formula	method	min(ΔEΓX, ΔEΓL) [eV]
GaIn3As3P at −2% strain	HSE with spin-orbit coupling, exact exchange interpolated by composition	0.433
Ga3InAs4 at +2% strain	HSE with spin-orbit coupling, exact exchange interpolated by composition	0.602
strained Ga₂In₂As₃Sb with ε = −1%	HSE with spin-orbit coupling, exact exchange interpolated by composition	0.490
strained InAs with ε = −1.5%	HSE with spin-orbit coupling, exact exchange interpolated by composition	1.12